Calculated properties

Formula & Case & Functional & Remark & Thermodynamic threshold (T = 0 K) [eV] \\
\hline
gas-phase DEA reaction SF$_{5}$Br + e⁻ → SF$_{4}$Br + F⁻ & - & CCSD(T)//ωB97X-D3(BJ) & not checked against measurements; a species has a lower, rearranged form & 1.04 \\
gas-phase ion-pair formation e⁻ + Sc(NH2)(OEt)2 → Sc(NH2)(OEt)⁺ + OEt⁻ + e⁻ & - & B2GP-PLYP-D3(BJ)//ωB97X-D3(BJ) & not checked against measurements & 9.14 \\
gas-phase ion-pair formation e⁻ + SeMe(OtBu) → Se(OtBu)⁻ + CH3⁺ + e⁻ & - & ωB97M-V//ωB97X-D3(BJ) & not checked against measurements & 10.46 \\
gas-phase reaction e + Co(CF$_{3}$)(CO)$_{3}$ → CO⁺ + Co(CF$_{3}$)(CO)$_{2}$ + 2e & - & B2GP-PLYP-D3(BJ)//ωB97X-D3(BJ) & not checked against measurements; a ground state's spin is unsure & 15.88 \\
gas-phase ion-pair formation e⁻ + CrO2(OEt)2 → CrO(OEt)2⁺ + O⁻ + e⁻ & - & ωB97M-V//ωB97X-D3(BJ) & not checked against measurements; the double hybrid and the other functionals disagree & 10.91 \\
gas-phase dissociative electron attachment e⁻ + V(O)Et3 → V(O)Et2 + C2H5⁻ & - & PBE0-D3(BJ)//ωB97X-D3(BJ) & not checked against measurements & 2.32 \\
gas-phase dissociative ionization e⁻ + GeMe(OMe)2 → Ge(OMe)2 + CH3⁺ + 2 e⁻ & - & CCSD(T)//ωB97X-D3(BJ) & not checked against measurements & 10.76 \\
gas-phase dissociative ionization e⁻ + Ti(CH2Ph)Cl3 → Ti(CH2Ph)Cl2⁺ (rearranged) + Cl + 2 e⁻ & - & PBE0-D3(BJ)//ωB97X-D3(BJ) & not checked against measurements & 10.61 \\
gas-phase dissociative electron attachment e⁻ + NbF5(NHMe2) → NbF5⁻ + HNMe2 & - & PBE0-D3(BJ)//ωB97X-D3(BJ) & not checked against measurements & -0.50 \\
gas-phase dissociative ionization e⁻ + Cr(C2Me2)(CO)4 → Cr(CO)4 + MeC≡CMe⁺ + 2 e⁻ & C2Me2: 2-butyne & r2SCAN-D4//ωB97X-D3(BJ) & not checked against measurements & 11.17 \\
gas-phase dissociative electron attachment e⁻ + ScCp2Br → ScCpBr + Cp⁻ & - & ωB97M-V//ωB97X-D3(BJ) & not checked against measurements & 2.30 \\
gas-phase dissociative ionization e⁻ + Y(iPr)Cl2 → Y(iPr)Cl + Cl⁺ + 2 e⁻ & - & B2GP-PLYP-D3(BJ)//ωB97X-D3(BJ) & not checked against measurements & 18.27 \\